Relaxed structures from a DFT study of interstitial F near the interface of amorphous HfO2 on amorphous InGaZn4O7

They can include metastable forms and reference structures, such as a clean host or a free molecule. Learned potentials proposed many of the starting structures, and made any amorphous part.

A periodic cell (FGa11Hf40In11O157Zn44, charge +1), relaxed in r2SCAN:
264
Lattice="11 0 0 0 11 0 0 0 26.5684" pbc="T T T"
O 4.362 8.617 0.116
O 10.926 7.129 0.548
O 2.933 6.473 0.644
In 1.439 2.525 0.856
O 6.73 8.952 0.928
O 9.69 9.502 0.871
Zn 0.129 10.79 1.046
Zn 7.333 7.109 1.115
O 6.166 5.555 1.337
Zn 5.921 1.779 1.415
Zn 2.84 8.366 1.436
O 1.847 9.972 1.443
O 1.266 4.489 1.472
O 5.159 10.972 1.525
In 7.963 10.494 1.601
O 10.84 1.57 2.024
Zn 4.401 6.022 1.964
Zn 3.307 0.06 2.137
Zn 10.149 7.928 2.178
O 7.784 1.43 2.327
O 2.614 1.857 2.468
Zn 5.504 9.14 2.528
O 5.386 3.231 2.552
O 8.88 4.118 2.681
Zn 6.908 4.359 2.713
Ga 9.283 2.353 2.787
O 8.408 7.251 2.78
O 4.207 7.798 2.87
Zn 1.459 5.172 3.221
O 3.448 5.407 3.604
O 0.1 6.505 3.646
O 7.032 9.94 3.581
Zn 0.975 1.834 3.719
In 3.728 3.207 3.735
O 10.244 9.167 3.909
O 3.985 10.571 3.991
In 9.038 5.707 4.124
Zn 5.783 0.234 4.38
O 1.711 3.521 4.435
O 9.954 1.869 4.519
Zn 8.202 8.696 4.483
O 7.08 4.869 4.626
Ga 3.605 7.03 4.616
O 2.181 8.346 4.565
Zn 10.14 10.932 4.728
Ga 0.394 7.95 4.765
O 5.031 2.06 5.02
O 1.267 0.288 5.085
Ga 2.739 10.021 5.159
Zn 6.379 3.346 5.497
O 8.262 7.183 5.674
O 5.054 7.376 5.702
Zn 1.045 4.685 5.916
O 10.046 4.956 5.862
Zn 9.567 3.061 6.113
Zn 6.524 6.132 6.111
O 8.887 10.372 6.104
O 2.39 6.09 6.248
O 6.01 10.835 6.376
Ga 1.184 1.344 6.637
O 0.086 7.922 6.571
O 7.775 2.41 6.736
Zn 4.683 1.295 6.762
Zn 5.368 8.971 6.754
Ga 7.689 0.491 6.944
O 0.466 2.991 6.921
O 5.367 4.503 6.878
O 3.305 9.475 6.869
In 9.465 6.566 7.337
O 2.859 1.113 7.379
Zn 10.209 9.56 7.372
Zn 3.715 5.287 7.465
Zn 1.991 7.651 7.548
O 0.087 0.309 7.702
O 7.63 5.532 7.988
In 6.601 3.653 8.434
O 6.351 8.325 8.364
Ga 2.678 10.447 8.445
O 5.243 2.018 8.491
Zn 0.662 3.87 8.718
O 10.686 5.542 8.732
O 9.402 8.384 8.744
O 7.696 0.266 8.758
O 2.629 4.122 8.846
O 3.493 6.875 8.842
O 1.455 9.092 8.816
Zn 3.332 2.345 9.202
Ga 0.247 0.923 9.443
Zn 4.633 8.33 9.457
In 6.759 6.455 9.65
O 4.216 10.237 9.571
Zn 5.76 0.569 9.652
O 2.058 0.775 9.811
O 10.697 2.597 9.834
In 7.704 9.339 9.798
O 5.387 4.864 10.026
In 10.944 8.932 10.306
Zn 8.312 1.344 10.447
O 7.408 3.1 10.413
In 3.331 5.459 10.43
O 10.105 10.877 10.383
Ga 10.298 5.883 10.471
O 8.449 6.089 10.91
O 6.017 7.989 10.888
O 4.155 2.021 11.013
O 0.541 7.1 11.048
O 6.926 10.98 11.112
Zn 5.63 3.333 11.382
O 8.931 8.84 11.488
In 3.336 10.944 11.476
Zn 8.438 4.238 11.69
Zn 10.822 2.628 11.791
O 10.453 4.548 11.762
O 1.62 9.768 11.89
O 2.431 4.429 12.017
O 3.709 6.844 12.093
Zn 2.061 7.912 12.138
Zn 9.393 10.609 12.239
O 9.115 1.593 12.342
Zn 2.903 2.583 12.462
Zn 8.328 7.369 12.58
Ga 5.146 7.914 12.63
O 4.725 9.752 12.607
O 1.076 1.806 12.967
Zn 6.43 10.755 12.967
O 5.171 3.952 13.168
Zn 0.3 5.561 13.213
O 3.72 0.944 13.44
O 6.562 6.991 13.429
O 8.175 4.065 13.601
Zn 3.502 5.102 13.563
O 1.372 7.133 13.744
Zn 1.045 10.846 13.667
O 6.54 1.566 13.832
O 10.258 9.943 13.807
Ga 8.279 2.243 13.918
O 9.587 6.619 13.913
Zn 6.491 5.053 13.995
O 7.245 9.535 14.266
O 3.022 3.124 14.423
Zn 10.752 8.126 14.428
Zn 4.033 10.188 14.54
O 10.872 4.237 14.709
O 4.506 8.184 14.663
Hf 4.902 2.236 14.826
O 2.115 9.685 14.885
Hf 1.148 2.702 14.953
O 9.164 1.437 15.304
O 3.068 5.737 15.356
Hf 2.506 7.67 15.437
Hf 8.849 10.201 15.393
Hf 9.285 5.278 15.521
Hf 6.554 7.843 15.524
O 0.962 0.902 15.613
O 7.274 5.884 15.631
O 4.646 0.511 15.935
O 5.043 3.951 15.955
O 8.53 8.228 16.128
O 0.636 7.505 16.193
O 8.216 3.768 16.32
O 10.488 9.742 16.443
O 7.713 0.013 16.756
F 6.404 2.069 16.784
O 1.798 3.389 16.769
Hf 1.399 10.372 16.924
O 5.336 6.588 16.979
O 5.838 9.095 16.951
Hf 3.36 4.705 17.095
O 2.866 8.828 17.179
Hf 8.593 1.985 17.35
Hf 6.546 4.769 17.358
O 9.751 5.945 17.359
Hf 5.869 0.117 17.572
Hf 10.231 7.96 17.588
O 2.064 0.811 18.077
Hf 4.477 7.992 18.145
O 10.215 0.932 18.153
O 10.149 3.378 18.213
O 2.961 6.298 18.271
O 4.87 4.266 18.448
Hf 0.929 2.367 18.462
O 7.588 3.388 18.701
O 0.363 9.531 18.653
O 7.509 6.031 18.757
O 8.767 8.8 18.893
O 4.804 9.957 18.923
O 7.614 0.734 18.959
O 5.115 1.571 19.218
O 2.312 3.861 19.164
Hf 9.124 4.846 19.261
O 0.436 7.105 19.343
Hf 9.414 10.698 19.573
O 5.566 7.508 19.818
Hf 1.813 5.744 20.032
Hf 4.171 3.256 20.06
Hf 7.629 7.73 20.186
Hf 1.09 8.823 20.384
Hf 4.401 0.031 20.521
O 0.768 1.991 20.461
Hf 7.244 2.114 20.526
O 2.447 10.361 20.546
O 10.902 4.723 20.612
O 2.757 7.606 20.661
O 8.963 6.458 20.841
O 9.1 1.287 20.859
O 8.582 3.786 20.949
O 5.835 3.537 21.126
O 10.885 10.399 21.061
O 3.392 1.701 21.234
O 3.516 5.026 21.171
O 8.344 9.624 21.281
O 6.218 0.502 21.383
Hf 10.262 2.795 21.558
Hf 4.666 7.451 21.666
Hf 1.655 0.719 21.854
O 4.717 9.498 21.899
O 6.733 8.005 22.104
O 10.914 8.022 22.069
O 1.333 5.95 22.284
Hf 10.165 5.92 22.386
O 5.707 5.954 22.665
Hf 6.626 10.033 22.683
O 7.485 2.378 22.778
Hf 9.873 9.889 22.837
O 10.88 1.21 22.933
O 1.682 3.252 22.91
Hf 6.49 4.122 22.993
O 1.635 9.745 23.001
Hf 2.905 4.708 23.097
O 10.313 3.985 23.214
O 8.251 5.494 23.44
O 3.52 7.281 23.354
Hf 1.492 7.716 23.456
O 8.279 10.89 23.614
O 4.577 3.54 23.662
O 2.384 1.007 23.804
O 8.81 8.283 23.766
Hf 7.081 7.112 24.082
O 5.677 0.59 24.265
Hf 0.533 2.491 24.504
O 10.924 6.733 24.477
O 6.033 8.896 24.482
Hf 7.673 1.507 24.67
O 10.771 9.685 24.732
Hf 4.047 1.902 24.849
O 2.413 5.679 24.839
Zn 9.122 4.157 24.872
O 7.197 3.632 25.024
Hf 1.826 10.438 25.016
O 9.501 2.144 25.053
O 5.583 6.127 25.266
O 2.123 8.42 25.278
Hf 3.876 7.152 25.453
O 2.385 2.925 25.601
Hf 9.83 8.109 25.63
O 3.632 0.063 25.812
O 10.955 4.109 25.754
O 8.151 7.034 25.908
O 0.774 0.9 26.036
Hf 5.521 10.185 26.05
O 7.237 0.382 26.35
Zn 5.913 4.44 26.288
O 5.162 2.625 26.366
Hf 1.064 5.656 26.401

A periodic cell (FGa11Hf40In11O157Zn44, charge +1), relaxed in r2SCAN:
264
Lattice="11 0 0 0 11 0 0 0 26.5684" pbc="T T T"
O 4.395 8.62 0.108
O 2.956 6.475 0.643
O 10.95 7.132 0.561
In 1.506 2.536 0.847
O 6.767 8.981 0.917
O 9.712 9.512 0.894
Zn 7.34 7.125 1.123
Zn 0.138 10.815 1.055
O 6.174 5.567 1.319
Zn 5.898 1.811 1.445
Zn 2.867 8.379 1.427
O 1.879 9.991 1.363
O 1.303 4.494 1.467
O 5.184 10.99 1.533
In 7.978 10.526 1.593
O 10.867 1.596 2.016
Zn 4.418 6.013 1.967
Zn 3.328 0.063 2.128
Zn 10.159 7.936 2.191
O 7.798 1.459 2.309
O 2.635 1.862 2.473
Zn 5.538 9.148 2.516
O 5.391 3.265 2.586
O 8.9 4.138 2.671
Zn 6.925 4.377 2.697
Ga 9.302 2.374 2.768
O 8.417 7.265 2.791
O 4.228 7.811 2.853
Zn 1.462 5.179 3.223
O 3.444 5.429 3.609
O 0.105 6.508 3.65
O 7.047 9.962 3.584
Zn 0.984 1.844 3.712
In 3.732 3.223 3.748
O 10.265 9.176 3.913
O 3.98 10.571 3.986
In 9.039 5.715 4.125
Zn 5.777 0.238 4.372
O 1.714 3.529 4.437
O 9.956 1.877 4.507
Zn 8.205 8.697 4.468
O 7.089 4.878 4.626
Ga 3.624 7.059 4.585
O 2.187 8.35 4.562
Zn 10.138 10.943 4.714
Ga 0.401 7.95 4.77
O 5.023 2.054 5.028
O 1.272 0.3 5.08
Ga 2.736 10.03 5.158
Zn 6.364 3.356 5.467
O 8.264 7.197 5.678
O 5.048 7.383 5.701
Zn 1.038 4.682 5.921
O 10.042 4.955 5.862
Zn 9.555 3.063 6.098
Zn 6.518 6.136 6.093
O 8.891 10.385 6.095
O 2.366 6.081 6.277
O 6.002 10.837 6.376
Ga 1.179 1.343 6.637
O 0.084 7.923 6.573
O 7.763 2.414 6.726
Zn 5.359 8.979 6.745
Zn 4.668 1.294 6.762
Ga 7.684 0.497 6.923
O 0.449 2.983 6.922
O 5.346 4.492 6.873
O 3.293 9.493 6.872
In 9.458 6.559 7.325
O 2.848 1.128 7.401
Zn 10.191 9.55 7.355
Zn 3.703 5.279 7.469
Zn 1.982 7.634 7.55
O 0.113 0.271 7.699
O 7.621 5.511 7.975
In 6.585 3.633 8.41
O 6.338 8.33 8.356
O 5.231 2.003 8.5
Ga 2.651 10.44 8.451
O 7.704 0.261 8.736
Zn 0.632 3.873 8.715
O 10.662 5.55 8.74
O 9.403 8.373 8.744
O 3.499 6.876 8.848
O 1.469 9.053 8.84
O 2.595 4.128 8.875
Zn 3.305 2.336 9.188
Ga 0.226 0.905 9.435
Zn 4.629 8.338 9.458
Zn 5.744 0.511 9.591
In 6.716 6.432 9.606
O 4.19 10.23 9.579
O 2.028 0.744 9.825
O 10.663 2.579 9.803
In 7.713 9.327 9.771
O 5.338 4.856 10.025
In 10.95 8.916 10.305
Zn 8.245 1.325 10.431
O 7.36 3.094 10.421
In 3.291 5.478 10.436
O 10.096 10.857 10.384
Ga 10.242 5.89 10.471
O 8.394 6.087 10.901
O 6.036 7.947 10.877
O 4.037 2.073 11.028
O 0.511 7.074 11.087
O 6.885 10.936 11.069
Zn 5.551 3.305 11.342
O 8.925 8.851 11.484
In 3.317 10.94 11.499
Zn 8.384 4.234 11.674
O 10.375 4.525 11.732
Zn 10.72 2.599 11.757
O 1.567 9.755 11.91
O 2.26 4.564 12.05
O 3.688 6.826 12.115
Zn 2.062 7.922 12.16
Zn 9.4 10.6 12.239
O 9.053 1.564 12.311
Zn 2.667 2.625 12.338
Zn 8.232 7.4 12.513
Ga 5.141 7.883 12.583
O 4.681 9.672 12.584
O 0.959 1.771 12.948
Zn 6.365 10.694 12.915
Zn 0.615 5.419 12.999
O 5.114 3.953 13.153
O 3.691 0.873 13.424
O 6.525 6.965 13.449
O 8.166 4.049 13.63
Zn 3.436 5.052 13.639
O 6.501 1.533 13.702
Zn 1.028 10.84 13.667
O 9.516 6.726 13.845
O 1.373 7.098 13.768
Ga 8.228 2.189 13.888
O 10.177 9.963 13.89
Zn 6.443 5.027 13.968
O 2.87 3.137 14.317
Zn 10.768 8.135 14.315
O 7.159 9.515 14.269
Hf 4.758 2.17 14.596
O 10.922 4.282 14.582
Zn 4.032 10.197 14.575
O 4.49 8.147 14.733
O 2.128 9.684 14.865
Hf 1.07 2.657 14.959
Hf 9.299 5.321 15.215
O 9.28 1.515 15.253
Hf 2.546 7.69 15.421
Hf 8.726 10.251 15.386
O 2.993 5.715 15.475
Hf 6.5 7.801 15.535
O 0.95 0.822 15.596
O 7.238 5.76 15.644
O 4.75 3.96 15.835
O 4.654 0.636 15.982
O 5.971 3.179 16.137
O 8.435 8.275 16.129
O 0.614 7.892 16.169
F 8.445 3.699 16.26
O 7.464 0.435 16.468
O 10.216 9.933 16.666
O 1.737 3.301 16.789
Hf 1.28 10.256 16.873
O 5.845 9.14 16.968
O 9.746 5.955 17.051
O 5.406 6.62 17.055
Hf 3.191 4.693 17.234
O 2.891 8.795 17.173
Hf 8.714 1.911 17.365
Hf 6.574 4.837 17.482
Hf 10.103 7.944 17.515
Hf 5.787 0.13 17.585
O 1.958 0.667 18.08
O 10.219 3.443 18.171
Hf 4.477 8.013 18.179
O 10.226 0.953 18.29
O 7.408 3.085 18.403
O 4.835 4.274 18.402
O 2.927 6.316 18.377
Hf 0.916 2.282 18.508
O 0.375 9.295 18.694
O 7.692 5.919 18.787
O 7.623 0.541 18.865
O 8.721 8.712 18.907
O 4.754 9.944 18.96
O 5.122 1.558 19.17
O 2.297 3.861 19.165
Hf 9.57 5.094 19.198
O 0.139 6.663 19.168
Hf 9.358 10.603 19.624
O 5.595 7.46 19.837
Hf 4.187 3.276 20.086
Hf 1.768 5.704 20.13
Hf 7.654 7.7 20.289
Hf 7.252 2.106 20.363
O 0.679 2.031 20.516
O 8.644 3.742 20.546
Hf 1.134 8.921 20.47
Hf 4.405 0.05 20.554
O 2.434 10.418 20.624
O 2.687 7.589 20.705
O 9.021 1.207 20.834
O 10.953 4.681 20.77
O 8.98 6.451 20.965
O 5.884 3.512 21.085
O 10.878 10.427 21.078
O 3.387 1.747 21.192
O 3.497 4.957 21.21
O 8.354 9.574 21.272
O 6.224 0.549 21.373
Hf 10.086 2.791 21.584
Hf 4.69 7.439 21.694
Hf 1.619 0.823 21.911
O 4.729 9.509 21.881
O 10.973 8.001 22.04
O 6.719 8.03 22.156
O 1.379 5.918 22.346
Hf 10.168 5.935 22.518
O 5.731 5.934 22.619
O 7.743 2.526 22.685
Hf 6.624 10.076 22.703
O 1.657 3.145 22.893
Hf 9.934 9.902 22.898
O 10.838 1.174 22.981
Hf 6.516 4.115 22.997
O 1.558 9.744 23.021
Hf 2.867 4.598 23.144
O 10.27 3.971 23.241
O 3.581 7.374 23.384
O 8.25 5.513 23.463
Hf 1.547 7.707 23.461
O 4.595 3.502 23.625
O 8.304 10.913 23.564
O 2.437 0.957 23.809
O 8.87 8.279 23.771
Hf 7.109 7.124 24.106
O 5.721 0.625 24.218
Hf 0.478 2.485 24.541
O 10.951 6.749 24.483
O 6.092 8.938 24.494
Hf 7.728 1.53 24.654
O 2.438 5.695 24.821
O 10.761 9.734 24.801
Hf 4.079 1.893 24.869
Zn 9.107 4.176 24.941
O 7.168 3.607 24.989
O 9.514 2.119 25.139
Hf 1.852 10.436 25.056
O 5.607 6.129 25.239
O 2.121 8.412 25.293
O 2.378 2.963 25.537
Hf 3.908 7.156 25.466
Hf 9.852 8.127 25.668
O 3.677 0.057 25.812
O 10.955 4.142 25.757
O 8.182 7.044 25.916
O 0.821 0.924 26.055
Hf 5.566 10.193 26.073
O 7.279 0.401 26.314
Zn 5.906 4.423 26.288
O 5.1 2.628 26.398
Hf 1.091 5.667 26.405

A periodic cell (FGa11Hf40In11O157Zn44, charge +1), relaxed in r2SCAN:
264
Lattice="11 0 0 0 11 0 0 0 26.5684" pbc="T T T"
O 4.407 8.629 0.099
O 2.974 6.477 0.626
O 10.96 7.139 0.555
In 1.489 2.547 0.856
O 6.774 8.992 0.914
O 9.716 9.518 0.889
Zn 7.34 7.134 1.119
Zn 0.14 10.822 1.054
O 6.177 5.574 1.317
O 1.885 10.001 1.349
Zn 5.895 1.82 1.447
Zn 2.872 8.387 1.401
O 1.299 4.509 1.472
O 5.18 10.999 1.528
In 7.983 10.535 1.592
O 10.858 1.599 2.024
Zn 4.416 6.014 1.959
Zn 3.326 0.073 2.13
Zn 10.16 7.934 2.187
O 7.791 1.465 2.314
O 2.625 1.868 2.48
Zn 5.538 9.16 2.502
O 5.381 3.275 2.586
O 8.893 4.143 2.677
Zn 6.918 4.383 2.7
Ga 9.294 2.379 2.776
O 8.416 7.27 2.791
O 4.228 7.821 2.84
Zn 1.456 5.189 3.229
O 3.44 5.442 3.609
O 7.043 9.967 3.584
Zn 0.977 1.849 3.721
O 0.097 6.514 3.655
In 3.724 3.229 3.75
O 10.257 9.182 3.916
O 3.974 10.577 3.99
In 9.032 5.718 4.129
Zn 5.772 0.239 4.379
O 1.707 3.537 4.442
O 9.947 1.882 4.514
Zn 8.197 8.691 4.456
O 7.081 4.881 4.63
Ga 3.631 7.08 4.562
O 2.182 8.354 4.564
Zn 10.123 10.947 4.72
Ga 0.394 7.957 4.774
O 5.015 2.059 5.032
O 1.263 0.304 5.086
Ga 2.728 10.036 5.161
Zn 6.356 3.36 5.474
O 8.255 7.201 5.68
O 5.04 7.39 5.697
Zn 1.023 4.682 5.929
O 10.028 4.957 5.87
Zn 9.541 3.064 6.105
Zn 6.509 6.141 6.096
O 8.882 10.399 6.11
O 2.34 6.077 6.295
O 5.993 10.842 6.383
Ga 1.169 1.344 6.644
O 0.071 7.931 6.577
O 7.751 2.418 6.741
Zn 5.352 8.983 6.747
Zn 4.659 1.301 6.767
Ga 7.671 0.501 6.941
O 0.435 2.982 6.93
O 5.34 4.498 6.88
O 3.284 9.496 6.874
In 9.449 6.564 7.33
O 2.839 1.131 7.408
Zn 10.174 9.553 7.362
Zn 3.69 5.279 7.461
Zn 1.966 7.63 7.556
O 0.114 0.266 7.712
O 7.614 5.514 7.984
In 6.575 3.638 8.419
O 6.332 8.332 8.356
O 5.221 2.007 8.507
Ga 2.641 10.441 8.452
Zn 0.621 3.875 8.72
O 10.659 5.557 8.746
O 7.686 0.261 8.756
O 3.494 6.873 8.844
O 9.392 8.378 8.755
O 2.586 4.122 8.88
O 1.469 9.049 8.853
Zn 3.3 2.335 9.203
Ga 0.218 0.908 9.444
Zn 4.617 8.338 9.45
Zn 5.73 0.525 9.616
In 6.709 6.438 9.612
O 4.183 10.231 9.581
O 2.021 0.745 9.833
O 10.648 2.58 9.807
In 7.695 9.331 9.788
O 5.334 4.859 10.04
In 10.942 8.918 10.311
Zn 8.237 1.325 10.449
O 7.35 3.093 10.431
In 3.28 5.479 10.428
O 10.092 10.862 10.4
Ga 10.235 5.896 10.476
O 8.388 6.095 10.907
O 6.024 7.963 10.874
O 4.043 2.057 11.043
O 0.497 7.079 11.104
O 6.868 10.954 11.101
Zn 5.542 3.311 11.359
O 8.915 8.854 11.492
In 3.306 10.925 11.492
Zn 8.372 4.242 11.673
O 10.364 4.527 11.733
Zn 10.705 2.602 11.761
O 1.563 9.746 11.925
O 2.256 4.551 12.046
O 3.686 6.826 12.103
Zn 2.048 7.91 12.191
O 9.04 1.559 12.336
Zn 9.403 10.596 12.256
Zn 2.665 2.625 12.352
Zn 8.241 7.403 12.532
Ga 5.14 7.88 12.583
O 4.682 9.679 12.604
O 0.953 1.792 12.95
Zn 0.6 5.398 13.013
Zn 6.374 10.711 12.954
O 5.09 3.929 13.177
O 3.588 0.855 13.429
O 6.527 6.959 13.434
O 8.144 4.054 13.622
Zn 3.447 5.068 13.594
Zn 1.046 10.826 13.682
O 6.497 1.554 13.816
O 1.388 7.046 13.79
Ga 8.238 2.196 13.916
O 9.511 6.719 13.878
O 10.181 9.946 13.896
Zn 6.418 5.027 13.964
Zn 10.795 8.118 14.336
O 7.175 9.509 14.272
O 2.877 3.156 14.384
Hf 4.665 2.072 14.613
O 10.878 4.261 14.577
Zn 4.005 10.081 14.552
O 4.486 8.089 14.733
O 2.095 9.591 14.875
Hf 1.041 2.647 14.962
Hf 9.258 5.297 15.217
O 9.324 1.552 15.279
O 3.094 5.665 15.437
Hf 8.739 10.23 15.401
Hf 2.538 7.611 15.485
Hf 6.489 7.802 15.542
O 1.004 0.795 15.567
O 7.212 5.787 15.64
O 4.695 0.394 15.868
O 5.229 3.939 16.016
O 8.435 8.282 16.145
F 8.21 3.666 16.195
O 0.609 7.772 16.187
O 7.47 0.442 16.45
O 4.538 2.757 16.605
O 10.269 9.888 16.634
O 1.654 3.344 16.779
Hf 1.312 10.25 16.882
O 5.873 9.119 17.016
Hf 3.296 4.566 17.134
O 9.679 5.92 17.065
O 5.414 6.652 17.062
O 2.89 8.789 17.189
Hf 8.702 1.927 17.369
Hf 10.107 7.925 17.518
Hf 5.776 0.105 17.555
Hf 6.593 4.913 17.556
O 1.971 0.697 18.058
O 10.163 3.429 18.126
O 2.902 6.233 18.246
Hf 4.466 8.002 18.212
O 10.233 0.939 18.259
O 7.329 3.096 18.361
Hf 0.908 2.293 18.491
O 4.895 4.434 18.529
O 0.398 9.293 18.689
O 7.639 0.558 18.85
O 7.712 5.989 18.84
O 8.746 8.732 18.914
O 4.732 9.96 18.949
O 2.347 3.806 19.134
O 0.144 6.66 19.136
O 5.144 1.562 19.195
Hf 9.588 5.102 19.198
Hf 9.379 10.617 19.62
O 5.632 7.487 19.837
Hf 1.821 5.694 20.024
Hf 4.212 3.281 20.077
Hf 7.686 7.713 20.299
Hf 7.246 2.102 20.359
O 0.683 2.028 20.503
O 8.653 3.733 20.501
Hf 1.164 8.919 20.457
Hf 4.42 0.06 20.556
O 2.757 7.594 20.552
O 2.447 10.423 20.609
O 10.99 4.664 20.723
O 9.024 1.208 20.83
O 9.022 6.458 20.971
O 5.898 3.505 21.107
O 10.903 10.435 21.068
O 3.401 1.744 21.213
O 3.503 4.979 21.174
O 8.38 9.585 21.282
O 6.247 0.547 21.376
Hf 10.091 2.794 21.57
Hf 4.71 7.45 21.68
Hf 1.632 0.825 21.901
O 4.743 9.515 21.881
O 10.993 8.035 22.042
O 6.735 8.038 22.159
O 1.395 5.969 22.305
Hf 10.212 5.94 22.505
O 5.739 5.94 22.607
O 7.771 2.545 22.682
Hf 6.634 10.083 22.714
O 1.681 3.194 22.899
Hf 9.937 9.92 22.881
O 10.847 1.19 22.963
Hf 6.527 4.125 23
O 1.619 9.76 23.02
Hf 2.885 4.649 23.111
O 10.289 3.985 23.216
O 3.573 7.376 23.354
O 8.264 5.521 23.461
Hf 1.542 7.73 23.478
O 4.598 3.529 23.63
O 8.314 10.927 23.567
O 2.397 1.006 23.828
O 8.871 8.301 23.776
Hf 7.127 7.129 24.102
O 5.732 0.636 24.215
Hf 0.51 2.491 24.528
O 10.951 6.754 24.477
O 6.089 8.94 24.494
Hf 7.743 1.544 24.654
O 2.44 5.717 24.807
O 10.787 9.727 24.778
Hf 4.077 1.922 24.867
Zn 9.127 4.184 24.92
O 7.181 3.614 24.99
O 9.535 2.132 25.12
Hf 1.862 10.452 25.062
O 5.616 6.135 25.229
O 2.137 8.424 25.303
Hf 3.922 7.17 25.448
O 2.39 2.973 25.569
O 10.973 4.149 25.743
Hf 9.857 8.139 25.664
O 3.688 0.07 25.793
O 8.19 7.053 25.917
O 0.819 0.93 26.06
Hf 5.573 10.209 26.064
O 7.29 0.411 26.313
Zn 5.917 4.432 26.283
O 5.112 2.636 26.394
Hf 1.103 5.672 26.4
